Calculated properties

We ran PBEsol+DMFT on TiVO4 (Pmc21) and found that its largest persistent d-electron local moment in the paramagnet is 0.851 μB, its largest instantaneous d-electron local moment is 1.572 μB and its quasiparticle mass enhancement factor m*/m<sub>b</sub> is 3.476.

We ran PBEsol+DMFT on RbNiO<sub>6</sub>I (P312, No. 149) and found that its largest persistent d-electron local moment in the paramagnet is 0.000 μB and its largest instantaneous d-electron local moment is 1.177 μB.

When Gd<sub>3</sub>TiO (P-4m2, No. 115) is calculated with PBEsol+DMFT, the largest persistent d-electron local moment in the paramagnet is 0.605 μB, the largest instantaneous d-electron local moment is 1.754 μB and the quasiparticle mass enhancement factor m*/m<sub>b</sub> is 1.306.

When Pd<sub>4</sub>In<sub>3</sub>Sn<sub>2</sub>Sb (P3m1, No. 156) is calculated with PBEsol+DMFT, the largest persistent d-electron local moment in the paramagnet is 0.016 μB, the largest instantaneous d-electron local moment is 0.709 μB and the quasiparticle mass enhancement factor m*/m<sub>b</sub> is 1.006.

We ran PBEsol+DMFT on Fe<sub>5</sub>GaCd<sub>2</sub> (P4/mmm, No. 123) and found that its largest persistent d-electron local moment in the paramagnet is 2.604 μB and its largest instantaneous d-electron local moment is 2.777 μB.

When Ba<sub>3</sub>ZrTiRuO<sub>9</sub> (Amm2, No. 38) is calculated with PBEsol+DMFT, the largest persistent d-electron local moment in the paramagnet is 1.531 μB and the largest instantaneous d-electron local moment is 1.980 μB.

When Co<sub>2</sub>Cu<sub>2</sub>GaSb (P-6m2, No. 187) is calculated with PBEsol+DMFT, the largest persistent d-electron local moment in the paramagnet is 0.247 μB, the largest instantaneous d-electron local moment is 1.352 μB and the quasiparticle mass enhancement factor m*/m<sub>b</sub> is 1.427.

When HfV<sub>2</sub>N (Cmmm, No. 65) is calculated with PBEsol+DMFT, the largest persistent d-electron local moment in the paramagnet is 0.293 μB, the largest instantaneous d-electron local moment is 1.841 μB and the quasiparticle mass enhancement factor m*/m<sub>b</sub> is 1.302.

We ran PBEsol+DMFT on Fe6BSi2 (P-62m) and found that its largest persistent d-electron local moment in the paramagnet is 1.535 μB, its largest instantaneous d-electron local moment is 2.146 μB and its quasiparticle mass enhancement factor m*/m<sub>b</sub> is 3.489.

We ran PBEsol+DMFT on C<sub>2</sub>CuN<sub>2</sub>Se<sub>2</sub> (P2<sub>1</sub>/c, No. 14) (constrained to the C<sub>2</sub>HgN<sub>2</sub>Se<sub>2</sub> lattice) and found that its largest persistent d-electron local moment in the paramagnet is 0.045 μB, its largest instantaneous d-electron local moment is 0.367 μB and its quasiparticle mass enhancement factor m*/m<sub>b</sub> is 1.008.

We ran PBEsol+DMFT on HfRh4Zn2Si (P4/mmm) and found that its largest persistent d-electron local moment in the paramagnet is 0.030 μB, its largest instantaneous d-electron local moment is 1.137 μB and its quasiparticle mass enhancement factor m*/m<sub>b</sub> is 1.061.

We ran PBEsol+DMFT on MnFe<sub>5</sub>Al<sub>4</sub> (P4/mmm, No. 123) and found that its largest persistent d-electron local moment in the paramagnet is 1.874 μB and its largest instantaneous d-electron local moment is 2.576 μB.